Crystal  System  Method  Remark  Proportion of the band due to the named motion [%]
α-quartz SiO2(10-10) with a vicinal OH density of 7.6 per nm²  band of the antisymmetric Si-C stretch of CH3 bonded to Si (mixed with the rock of CH3 bonded to Si; one mode per cell) at the reacting site after the step O-H* + SiMe3(NMe2) → O-SiMe3* + HNMe2, in-plane cell area of 1.3 nm²  r2SCAN+rVV10  the product may have lower forms; less sure, as it couples to atoms that were held  40
amorphous InGaZnO4 with a surface OH density of 6.9 nm⁻²  band of the rock of SiH2 bonded to two O (mixed with the skeletal bend at SiH2 bonded to two O; one mode per cell) at the reacting site after the step O-SiH3* + H2O → O-SiH2(OH)* + H2 (earlier: SiH3(NiPr2) binds at O-H and loses NiPr2 as HNiPr2), in-plane cell area of 1.2 nm²  r2SCAN+rVV10  one small patch, and a learned potential made the glass; the product may have lower forms  55